{"compound": "Ba5SSe4", "space_group": "#71", "method": "r2SCAN", "ρ [g/cc]": 4.778, "average nearest-neighbour interatomic distance [Å]": 3.281, "unit-cell parameter a [Å]": 4.665, "lattice parameter b [Å]": 6.605, "lattice parameter c [Å]": 23.34, "⟨d⟩ from the Ba site to its 6 NNs [Å]": 3.301}
{"compound": "Al6As5Sb", "space_group": "#156", "method": "r2SCAN", "ρ [g/cc]": 3.808, "average nearest-neighbour interatomic distance [Å]": 2.479, "unit-cell parameter a [Å]": 4.062, "⟨d⟩ from the Al site to its 4 NNs [Å]": 2.497}
{"compound": "Ba2Ag2SeTeBr2", "space_group": "P4mm", "method": "HSE06", "ρ [g/cc]": 5.935, "average nearest-neighbour interatomic distance [Å]": 3.035, "unit-cell parameter a [Å]": 4.897, "lattice parameter c [Å]": 9.998, "⟨d⟩ from the Br site to its 4 NNs [Å]": 3.211}
{"compound": "HgTi2IBr3", "space_group": "#8", "method": "r2SCAN", "ρ [g/cc]": 5.189, "average nearest-neighbour interatomic distance [Å]": 2.764, "unit-cell parameter a [Å]": 19.27, "lattice parameter b [Å]": 3.515, "lattice parameter c [Å]": 6.278, "conventional unit-cell parameter β [degrees]": 93.79}
{"compound": "PdCa2Ge", "space_group": "#38", "method": "r2SCAN", "ρ [g/cc]": 4.284, "average nearest-neighbour interatomic distance [Å]": 2.740, "unit-cell parameter a [Å]": 4.434, "lattice parameter b [Å]": 4.509, "lattice parameter c [Å]": 10.05, "⟨d⟩ from the Ca site to its 13 NNs [Å]": 3.442}
{"compound": "BaSrSeTe", "space_group": "#160", "method": "r2SCAN", "ρ [g/cc]": 4.821, "average nearest-neighbour interatomic distance [Å]": 3.277, "unit-cell parameter a [Å]": 4.711, "lattice parameter c [Å]": 23.20, "⟨d⟩ from the Ba site to its 6 NNs [Å]": 3.396}
{"compound": "ZnPd2Hf3", "space_group": "#99", "method": "r2SCAN", "ρ [g/cc]": 12.56, "average nearest-neighbour interatomic distance [Å]": 2.796, "unit-cell parameter a [Å]": 3.271, "lattice parameter c [Å]": 10.06, "mean distance between the Hf site and its first-shell neighbors [Å]": 3.072}
{"compound": "NiW", "space_group": "#51", "method": "PBEsol", "ρ [g/cc]": 15.60, "average nearest-neighbour interatomic distance [Å]": 2.585, "unit-cell parameter a [Å]": 4.254, "lattice parameter b [Å]": 2.631, "lattice parameter c [Å]": 4.614, "⟨d⟩ from the Ni site to its 12 NNs [Å]": 2.626}